## β-phase ZrF4(-111), ligand transfer F* + Al(C2H5)3 → C2H5* + AlF(C2H5)2, which hands C2H5 to a top Zr atom (originally bonded to 6 F), surface unit cell of 1.80 nm²
rev-vdW-DF2//r2SCAN+rVV10 results
remark: not checked against measurements
adsorption energy before reaction (negative if bound): -0.77 eV
reaction energy (from the separated reactants to the separated products): 0.17 eV
reaction energy (from the separated reactants to the adsorbed products, before desorption): -0.60 eV
desorption energy of the gaseous product: 0.78 eV

## a-HfO2 at a surface coverage of 6.7 OH/nm², reaction O-Zr(C5H5)(NMe2)2* + H2O → O-Zr(C5H5)(NMe2)(OH)* + HNMe2 (co-reactant's ligand exchange; following O-H* + ZrCp(NMe2)3 → O-Zr(C5H5)(NMe2)2* + HNMe2; the grafted Zr is bonded to one O and one OH of the surface), 1.19 nm² surface cell
r2SCAN+rVV10 results
remark: not checked against measurements; one patch of a glass that a learned potential made
adsorption energy before reaction (negative if bound): -0.91 eV
reaction energy (from the separated reactants to the separated products): -0.44 eV
reaction energy (from the separated reactants to the separated products, at the best site found): -0.92 eV
reaction energy (from the separated reactants to the adsorbed products, before desorption): -0.64 eV
desorption energy of the gaseous product: 0.20 eV

## amorphous-phase HfOF2, ligand transfer F* + Al(CH3)3 → CH3* + AlF(CH3)2, which hands CH3 to a top Hf atom (originally bonded to 6 F), surface unit cell of 1.39 nm²
r2SCAN+rVV10 results
remark: not checked against measurements; one site of one small amorphous model
adsorption energy before reaction (negative if bound): -1.47 eV
reaction energy (from the separated reactants to the separated products): 0.23 eV
reaction energy (from the separated reactants to the adsorbed products, before desorption): -1.81 eV
desorption energy of the gaseous product: 2.04 eV

## (11-20) surface of AlN, otherwise clean, reaction H2O(g) + Cl* → OH* + HCl(g) (exchange with a surface group; the molecule's H atom bonds to the surface group's Cl atom, and the rest of the molecule stays on the surface) at a surface Al atom, adsorbate on an adjacent N: H, cell area: 1.07 nm²
RPBE//r2SCAN+rVV10 results
remark: not checked against measurements
adsorption energy before reaction (negative if bound): -1.41 eV
reaction energy (from the separated reactants to the separated products): 0.37 eV

## (10-14) NiCl2, ligand transfer Cl* + BBr3 → Br* + BClBr2, which hands Br to a top Ni atom (originally bonded to 5 Cl), surface unit cell of 1.44 nm²
r2SCAN+rVV10 results
remark: not checked against measurements
adsorption energy before reaction (negative if bound): -0.90 eV
reaction energy (from the separated reactants to the separated products): -0.25 eV
reaction energy (from the separated reactants to the adsorbed products, before desorption): -0.75 eV
desorption energy of the gaseous product: 0.50 eV

## clean InN(10-10) surface, reaction H2O(g) → OH* + H* (dissociative adsorption; OH goes to the In atom and H to the N atom) at two top atoms that face each other across a trough (bare In and bare N), surface cell area 1.61 nm²
rev-vdW-DF2//r2SCAN+rVV10 results
remark: not checked against measurements
adsorption energy before reaction (negative if bound): -0.72 eV
reaction energy (from the separated reactants to the product): -1.86 eV

## a-SiO2 with F at an areal density of 4.1 × 10¹⁴ cm⁻², etch step (*O)SiF3 + CH3F(g) → *OCH3 + SiF4(g) (CH3F breaking the last Si-O back bond; once the site has reacted with 2 HF), surface Si with pre-reaction bonds to F of 1.56, 1.57 and 1.57 Å and to O of 1.60 Å, of which the 1.60 Å one breaks, lateral cell area 1.45 nm²
HSE06-D3(BJ)//r2SCAN+rVV10 with a ωB97M-V cluster correction results
remark: not checked against measurements; one patch of a glass that a learned potential made; one site of one small amorphous model; the surface is metastable, as it has a lower form
adsorption energy before reaction (negative if bound): -0.34 eV
reaction energy (from the separated reactants to the separated products): -0.02 eV
reaction energy (from the separated reactants to the adsorbed products, before desorption): -0.01 eV
desorption energy of the gaseous product: 0.00 eV

## Si(111) with a full layer of H, one on each top Si atom, etch step F2(g) → F (on a further Si) + F (on the site's own Si), with the surface's Si-Si (the named bond) and Si-Si parted, and Si-H formed (the first reaction of F2 near the Si-Si back bond of (*Si)2SiF2; once the site has reacted with 1 HF), surface unit cell of 1.15 nm²
r2SCAN+rVV10 results
remark: not checked against measurements
adsorption energy before reaction (negative if bound): -0.11 eV
reaction energy (from the separated reactants to the product): -6.14 eV

## ZrO2(-111) (monoclinic, fluorinated surface, 18.0 F/nm²), ligand transfer F* + AlCl(CH3)2 → CH3* + AlFCl(CH3), which hands CH3 to a top Zr atom (originally bonded to 5 F and 3 O; already with 2 CH3 in place of as many F), surface unit cell of 1.33 nm²
rev-vdW-DF2//r2SCAN+rVV10 results
remark: not checked against measurements; the starting surface has a lower form; the surface is metastable, as it has a lower form
adsorption energy before reaction (negative if bound): -1.13 eV

## β-Si3N4(0001) with 6.0 NH2 and 6.0 NH per nm², etch step (*N)2(*NH)Si(OCH3) + H2O(g) → (*N)2(*NH)Si(OH) + CH3OH(g) (H2O replacing OCH3), 1.50 nm² cell
RPBE//r2SCAN+rVV10 results
remark: not checked against measurements
adsorption energy before reaction (negative if bound): -0.13 eV
reaction energy (from the separated reactants to the separated products): -0.49 eV
reaction energy (from the separated reactants to the adsorbed products, before desorption): -0.62 eV
desorption energy of the gaseous product: 0.12 eV

## F-terminated bixbyite In2O3(111) (3.4 F nm⁻²), ligand transfer F* + Zn(CH3)2 → CH3* + ZnF(CH3), which hands CH3 to a top In atom (originally bonded to 3 O and 3 F), surface unit cell of 1.78 nm²
RPBE//r2SCAN+rVV10 results
remark: not checked against measurements; the reagent may bind far more strongly at the surface's O
adsorption energy before reaction (negative if bound): 0.39 eV

## hydroxylated rutile SnO2(110) with terminal OH at 4.7 nm⁻² and bridging OH at 4.7 nm⁻², reaction O-Sn(tBu)(NMe2)2* + H2O → O-Sn(tBu)(NMe2)(OH)* + HNMe2 (co-reactant's ligand exchange; following O-H* + Sn(tBu)(NMe2)3 → O-Sn(tBu)(NMe2)2* + HNMe2; the grafted Sn is bonded to one O of the surface), surface cell area 1.29 nm²
HSE06-D3(BJ)//r2SCAN+rVV10 results
remark: not checked against measurements; sensitive to the slab's thickness
adsorption energy before reaction (negative if bound): -0.66 eV
reaction energy (from the separated reactants to the separated products, at the best site found): -0.20 eV

## (100) LiF, ligand transfer F* + CH3COOH → CH3COO* + HF, which hands CH3COO to a top Li atom (originally bonded to 5 F), surface unit cell of 1.18 nm²
ωB97M-V//r2SCAN+rVV10 results
remark: not checked against measurements
adsorption energy before reaction (negative if bound): -0.60 eV

## adsorbate-free amorphous InGaZnO4, reaction TiCl4 → TiCl3* + Cl* (dissociative adsorption), 1.16 nm² surface cell
r2SCAN+rVV10 results
remark: not checked against measurements; one patch of a glass that a learned potential made
adsorption energy before reaction (negative if bound): -3.22 eV
reaction energy (from the separated reactants to the product): -3.20 eV
reaction energy (from the separated reactants to the product, at the best site found): -3.32 eV

## amorphous Al2O3 with 7.2 OH per nm², etch step *Al + *OH + HI(g) → *Al-I + H2O(g) (HI turning OH into H2O), 1.11 nm² cell
ωB97M-V//r2SCAN+rVV10 results
remark: not checked against measurements; one patch of a glass that a learned potential made; the surface is metastable, as it has a lower form
adsorption energy before reaction (negative if bound): -0.41 eV
reaction energy (from the separated reactants to the separated products, at the best site found): -0.44 eV

## clean Co(0001), reaction Pt(MeCp)Me3 → Pt(MeCp)Me2* + Me* (dissociative adsorption), surface cell area 0.84 nm²
rev-vdW-DF2//r2SCAN+rVV10 results
remark: not checked against measurements
adsorption energy before reaction (negative if bound): -0.74 eV
reaction energy (from the separated reactants to the product): -1.68 eV

## clean Sc2O3(111) surface of the bixbyite phase, ligand transfer O* + SO2Cl2 → O-SO2Cl* + Cl*, which hands Cl to a top Sc atom (originally bonded to 5 O), surface unit cell of 1.67 nm²
rev-vdW-DF2//r2SCAN+rVV10 results
remark: not checked against measurements
adsorption energy before reaction (negative if bound): -0.74 eV

## (2×1)-reconstructed Si0.5Ge0.5(100) surface with each dimer atom terminated by one hydrogen atom, etch step H2O2(g) → H2O (near the surface, with no covalent bond to it) + O (on the site's neighbour Si and a further Ge), with the surface's Si-Ge parted (the first reaction of H2O2 near the Si-Si back bond of (*Ge)(*GeH)(*Si)SiH), near the site: one Si that starts bonded to Si at 2.36, Si at 2.36, Si at 2.39 and Ge at 2.41 Å, 1.22 nm² cell
HSE06-D3(BJ)//r2SCAN+rVV10 with a ωB97M-V cluster correction results
remark: not checked against measurements; one random arrangement of the alloy
adsorption energy before reaction (negative if bound): -0.29 eV
reaction energy (from the separated reactants to the product): -4.26 eV

## AlSb (110) surface, otherwise clean, reaction AsH2C(CH3)3(g) + CH3* → AsHC(CH3)3* + CH4(g) (exchange with a surface group; the molecule's H atom bonds to the surface group's C atom, and the rest of the molecule stays on the surface) at a surface Al atom, neighbouring Sb capped by H, 1.61 nm² simulation cell
rev-vdW-DF2//r2SCAN+rVV10 results
remark: not checked against measurements
adsorption energy before reaction (negative if bound): -1.05 eV
reaction energy (from the separated reactants to the separated products): -0.82 eV
reaction energy (from the separated reactants to the adsorbed products, before desorption): -1.00 eV
desorption energy of the gaseous product: 0.19 eV

## Ge(001) surface with a 2×1 surface unit cell and H termination, reaction SiH4(g) + H* → SiH3* + H2(g) (exchange with a surface group; the molecule's Si atom gives one of its own H atoms to the leaving group, and takes the surface's) at a surface Sn atom next to Ge, surface cell area 2.56 nm²
rev-vdW-DF2//r2SCAN+rVV10 results
remark: not checked against measurements
adsorption energy before reaction (negative if bound): -0.19 eV
reaction energy (from the separated reactants to the separated products): -0.38 eV
reaction energy (from the separated reactants to the adsorbed products, before desorption): -0.42 eV
desorption energy of the gaseous product: 0.05 eV

## diamond(100)-(2×1) with each dimer atom capped by one H, etch step (*C)2(*CH)CH + HF(g) → (*C)(*CH)CHF + *CH (HF breaking the C-C back bond), 1.01 nm² supercell
HSE06-D3(BJ)//r2SCAN+rVV10 results
remark: not checked against measurements
adsorption energy before reaction (negative if bound): -0.10 eV
reaction energy (from the separated reactants to the product): 3.46 eV

## clean InP(110), reaction Al(CH3)3(g) → Al(CH3)2* + CH3* (dissociative adsorption; Al(CH3)2 goes to the P atom and CH3 to the In atom) at two top atoms that face each other across a trough (bare In and bare P), 1.47 nm² cell
HSE06-D3(BJ)//r2SCAN+rVV10 results
remark: not checked against measurements
adsorption energy before reaction (negative if bound): -1.57 eV

## (110) MgF2, ligand transfer F* + AlCl(CH3)2 → CH3* + AlFCl(CH3), which hands CH3 to a top Mg atom (originally bonded to 5 F), surface unit cell of 1.58 nm²
HSE06-D3(BJ)//r2SCAN+rVV10 results
remark: not checked against measurements
adsorption energy before reaction (negative if bound): -1.99 eV
reaction energy (from the separated reactants to the adsorbed products, before desorption): -0.68 eV
reaction energy (from the separated reactants to the separated products, in the surface's lowest form found): 1.54 eV

## otherwise hydrogen-covered germanium (001)-(2×1) surface, reaction AlCl3(g) → AlCl2* + Cl* (dissociative adsorption) at the two atoms of one dimer (bare Ge and bare Ge), surface cell area 2.56 nm²
RPBE//r2SCAN+rVV10 results
remark: not checked against measurements
adsorption energy before reaction (negative if bound): -0.90 eV
reaction energy (from the separated reactants to the product): -0.54 eV